| Crystal | System | Functional | Remark | Result |
|---|---|---|---|---|
| gas-phase reaction SiH3(OSiMe3) → SiH2 + SiMe3(OH) | - | PBE0-D3(BJ) | - | magnitude of the transition state's imaginary frequency 1586 cm-1; Si-H distance in the transition state (breaking bond) 1.632 Å; Si-O distance in the transition state (breaking bond) 1.853 Å; O-H distance in the transition state (forming bond) 1.236 Å |
| the gas-phase reaction Al(N(CH3)2)2(MeCp) → AlH(N(CH3)2)2 + cyclo[C(CH2)CHCHCHCH] | - | PBE0-D3(BJ) | a bond opens before this saddle, over an unknown barrier | magnitude of the transition state's imaginary frequency 591 cm-1; C-H distance in the transition state (breaking bond) 1.759 Å; Al-C distance in the transition state (breaking bond) 3.683 Å; Al-H distance in the transition state (forming bond) 1.668 Å |
| gas-phase reaction PEt3 + NH3 → PEt2(NH2) + C2H6 | - | PBE0-D3(BJ) | - | magnitude of the transition state's imaginary frequency 466 cm-1; N-H distance in the transition state (breaking bond) 1.069 Å; P-C distance in the transition state (breaking bond) 2.473 Å; C-H distance in the transition state (forming bond) 1.806 Å; P-N distance in the transition state (forming bond) 1.886 Å |
| gas-phase reaction Ir(acac)(cod) → Ir(CH3)(cod) + CH3C(O)CHCO | acac: acetylacetonate, cod: 1,5-cyclooctadiene | PBE0-D3(BJ) | a bond opens before this saddle, over an unknown barrier | magnitude of the transition state's imaginary frequency 373 cm-1; C-C distance in the transition state (breaking bond) 1.878 Å; Ir-O distance in the transition state (breaking bond) 2.05 Å; Ir-C distance in the transition state (forming bond) 2.159 Å |
| gas-phase reaction Si(NHtBu)(OMe)3 → Si(NH2)(OMe)3 + Me2C=CH2 | - | PBE0-D3(BJ) | - | magnitude of the transition state's imaginary frequency 1731 cm-1; C-H distance in the transition state (breaking bond) 1.284 Å; N-C distance in the transition state (breaking bond) 2.227 Å; N-H distance in the transition state (forming bond) 1.474 Å |
| gas-phase reaction Ca(NMe2)2 → CaH(NMe2) + MeN=CH2 | - | PBE0-D3(BJ) | - | magnitude of the transition state's imaginary frequency 198 cm-1; C-H distance in the transition state (breaking bond) 2.441 Å; Ca-N distance in the transition state (breaking bond) 2.411 Å; Ca-H distance in the transition state (forming bond) 2.091 Å |
| the gas-phase reaction PH2(NHtBu) → PH2(NH2) + Me2C=CH2 | - | PBE0-D3(BJ) | - | magnitude of the transition state's imaginary frequency 1986 cm-1; C-H distance in the transition state (breaking bond) 1.368 Å; N-C distance in the transition state (breaking bond) 2.090 Å; N-H distance in the transition state (forming bond) 1.354 Å |
| gas-phase reaction V(OEt)4 + H2O → V(OH)(OEt)3 + EtOH | - | PBE0-D3(BJ) | - | magnitude of the transition state's imaginary frequency 974 cm-1; O-H distance in the transition state (breaking bond) 1.210 Å; V-O distance in the transition state (breaking bond) 1.983 Å; O-H distance in the transition state (forming bond) 1.192 Å; V-O distance in the transition state (forming bond) 2.034 Å |
| gas-phase reaction Pt(acac)2 + HF → PtF(acac) + Hacac | acac: acetylacetonato | PBE0-D3(BJ) | - | magnitude of the transition state's imaginary frequency 228 cm-1; F-H distance in the transition state (breaking bond) 0.985 Å; Pt-O distance in the transition state (breaking bond) 2.537 Å; O-H distance in the transition state (forming bond) 1.424 Å; Pt-F distance in the transition state (forming bond) 2.379 Å |
| the gas-phase reaction GaMe3 + HF → GaMe2F + CH4 | - | PBE0-D3(BJ) | - | magnitude of the transition state's imaginary frequency 866 cm-1; F-H distance in the transition state (breaking bond) 1.118 Å; Ga-C distance in the transition state (breaking bond) 2.155 Å; C-H distance in the transition state (forming bond) 1.462 Å; Ga-F distance in the transition state (forming bond) 2.088 Å |
| gas-phase reaction SiH2I2 → SiI2 + H2 | - | PBE0-D3(BJ) | - | magnitude of the transition state's imaginary frequency 1336 cm-1; shortest Si-H distance in the transition state (breaking bond) 1.512 Å; longest Si-H distance in the transition state (breaking bond) 1.658 Å; H-H distance in the transition state (forming bond) 1.203 Å |
| gas-phase reaction Hf(N(CH3)2)3Cp → HfH(N(CH3)2)2Cp + CH3NCH2 | - | PBE0-D3(BJ) | - | magnitude of the transition state's imaginary frequency 119 cm-1; C-H distance in the transition state (breaking bond) 2.168 Å; Hf-N distance in the transition state (breaking bond) 2.642 Å; Hf-H distance in the transition state (forming bond) 1.919 Å |
| gas-phase reaction BiF3 + H2O → BiF2(OH) + HF | - | PBE0-D3(BJ) | - | magnitude of the transition state's imaginary frequency 461 cm-1; O-H distance in the transition state (breaking bond) 1.145 Å; Bi-F distance in the transition state (breaking bond) 2.365 Å; F-H distance in the transition state (forming bond) 1.210 Å; Bi-O distance in the transition state (forming bond) 2.188 Å |
| the gas-phase reaction GaMe2(NiPr2) → GaHMe2 + iPrN=CMe2 | - | PBE0-D3(BJ) | - | magnitude of the transition state's imaginary frequency 623 cm-1; C-H distance in the transition state (breaking bond) 1.681 Å; Ga-N distance in the transition state (breaking bond) 2.069 Å; Ga-H distance in the transition state (forming bond) 1.691 Å |
| gas-phase reaction Al(N(CH3)2)(C2H5)2 → AlH(N(CH3)2)(C2H5) + C2H4 | - | PBE0-D3(BJ) | - | magnitude of the transition state's imaginary frequency 683 cm-1; C-H distance in the transition state (breaking bond) 1.704 Å; Al-C distance in the transition state (breaking bond) 2.143 Å; Al-H distance in the transition state (forming bond) 1.674 Å |
| gas-phase reaction GaMe2(tBu) → GaHMe2 + Me2C=CH2 | - | PBE0-D3(BJ) | - | magnitude of the transition state's imaginary frequency 834 cm-1; C-H distance in the transition state (breaking bond) 1.638 Å; Ga-C distance in the transition state (breaking bond) 2.176 Å; Ga-H distance in the transition state (forming bond) 1.682 Å |